Calculated properties

hydroxyl-covered (0001) face of alpha-Al2O3 bearing 15.3 bridged OH groups per square nanometre, W atom (in F4W; bonded to 4 F, and to 3 O of the surface) of the adsorbed product of the step O-H* + O-WF5* → (O)2WF4* + HF (earlier: WF6 binds at O-H and loses F as HF), at a coverage of 0.73/nm² | r²SCAN ΔSCF on r²SCAN+rVV10 geometries (remark: its lab check passed, but had no case like this; its calibration, in a metal, may not carry over; the product may have lower forms; less sure, as electrons probably drifted into a level that the hole pulls down; functionals disagree widely; less sure for a transition metal in a compound) | W 4f7/2 binding energy (referenced to the vacuum level of the adsorbate-free surface, calibrated to one measured line): 40.69 eV
GaN, Si-on-Ga substitution adjacent to a Cd-on-Ga substitution, charge 0, C1 symmetry, local vibrational mode: the 4th highest of 10 found about its light atoms, mainly a stretch of N-Si | r²SCAN (remark: the defect has a further local mode, which wasn't calculated; may lie within the host's longitudinal optical band) | modal KE fraction (N neighbour, 1.79 Å from defect Si): 0.44 | kinetic energy distribution (KED) fraction for the Si atom in the defect: 0.14 | normalized kinetic energy distribution (KED) weight of the N atom contributing most to the mode out of 3 nearby: 0.04 | normalized kinetic energy distribution (KED) weight of the N atom contributing 2nd most to the mode out of 3 nearby: 0.03 | mode kinetic energy fraction on the 3rd-largest contributor of 3 nearby N atoms: 0.02
a-InGaZnO (In:Ga:Zn = 3:2:1), H atom (neighbours In at 1.89 Å (which has 5 O), In at 1.95 Å (5 O); nearest O at 2.60 and 2.69 Å) at an O vacancy holding one H (charge -1; as H on metal; the missing O was bonded to 2 In and 1 Ga; nearest metals In at 1.9 Å, In at 2.1 Å, Ga at 2.4 Å, Ga at 3.3 Å and Ga at 3.4 Å) | r²SCAN (remark: such values missed their lab check, which had only other elements; a learned potential made the glass; it may ionize in a larger cell; metals trap two of the electrons, and in HSE06 such forms are almost never as stable as charge +1) | electric quadrupole coupling constant C_Q of the ²H nucleus: 0.061 MHz | quadrupolar asymmetry: 0.15
bare HfO2(-111) in the monoclinic phase, reaction AlMe2(OiPr) → AlMe(OiPr)* + Me* (dissociative adsorption), in-plane supercell area of 1.31 nm² | rev-vdW-DF2//r²SCAN+rVV10 (remark: not checked against measurements) | adsorption energy E_ads of the reactant (negative = exothermic): -3.05 eV | ΔE from reactants at infinite separation to product: -2.67 eV
amorphous ternary oxide containing indium and gallium in a mole ratio of 1 to 2, Ga atom (bonded to 5 O; 2.96 Å from the defect) at interstitial H (charge -1; as a hydroxyl; nearest metals Ga at 2.4 Å, Ga at 2.6 Å, In at 2.7 Å, Ga at 2.9 Å and In at 2.9 Å) | r²SCAN (remark: not checked against measurements; a learned potential made the glass; metals trap two of the electrons, and in HSE06 such forms are almost never as stable as charge +1; includes a lasting rearrangement of the glass; without the cell's charged background, about 0.2 eV higher per unit of positive charge; with the core hole its sign may differ) | initial-state chemical shift of the Ga 1s binding energy from its mean in the defect-free film: 0.16 eV | initial-state Ga 1s core-level shift (CLS) from the same atom's binding energy in the pristine structure: 0.39 eV
cubic C (Fd-3m), S–vacancy pair, net spin moment: 0 μB for charge 0, 1 μB for charge -1 | HSE | ΔQ (0/-1): 0.46 amu^½ Å | max. atomic displacement, 0/-1: 0.04 angstrom
substitutional Zn on an Al site near the amorphous Al2O3/amorphous In3GaZn2O8 interface, 1.3 Å from interface 1 in a-Al2O3, coordinated by 4 O | HISS (remark: one site in one model; includes a wider rearrangement of the stack; involves a charge at which the stack's own anions bond to each other; the same calculation in HSE06 missed its lab check) | defect effective U parameter centered on charge state 0: -0.79 eV
TiN(001)/m-HfO2(010)/TiN(001) (+7.5 O/nm²), added O atom (bonded to 4 Ti at 1.98 to 2.27 Å; 0.3 Å into the electrode from the electrode's outer plane) at interstitial O (0.3 Å into the electrode from the electrode's outer plane) in a stack | r²SCAN (remark: one small model of the interface; includes a wider rearrangement of the stack; atoms move off their sites) | Bader atomic charge QB(O) in the electronic ground state: -1.29 e
hexagonal MoC (P-6m2), vacancy-assisted Sn migration, on the Mo sublattice, in a pair with one Mo vacancy | optB86b-vdW on r²SCAN geometries (remark: the same calculation in r2SCAN missed its lab check) | diffusion activation energy at constant vacancy concentration: 2.69 eV
hydroxylated (111) surface of bixbyite-type Y2O3 with a bridging OH coverage of 3.1 nm⁻², F atom (in C2F3O2; bonded to C; one of 2 alike) of the adsorbed product of the step OH* + CF3COOH → O2CCF3* + H2O, at a coverage of 0.52/nm² | PBEsol ΔSCF on r²SCAN+rVV10 geometries (remark: not checked against measurements; the product may have lower forms) | chemical shift ΔEb of the fluorine 1s binding energy relative to fluorine bonded to carbon in CF3COOH vapour: -1.41 eV
amorphous ternary oxide containing gallium and zinc in a mole ratio of 5 to 1, O atom (bonded to 3 Ga and 1 Zn at 1.88 to 2.39 Å), undefected host, quenched structure no. 5 | LAK on r²SCAN geometries (remark: such values missed their lab check; a learned potential made the glass) | electric quadrupole coupling constant C_Q of the O-17 nucleus: 2.86 MHz
a-InGaZnO (In:Ga:Zn = 1:4:1), Ga atom (bonded to 5 O; 2.72 Å from the defect) at interstitial H (charge -1; as a hydroxyl; nearest metals Ga at 2.2 Å, Ga at 2.7 Å, Ga at 2.7 Å, Ga at 2.8 Å and In at 3.0 Å) | LAK on r²SCAN geometries (remark: such values missed their lab check; a learned potential made the glass; metals trap two of the electrons, and in HSE06 such forms are almost never as stable as charge +1; includes a lasting rearrangement of the glass) | ⁷¹Ga QCC (C_Q): -23.3 MHz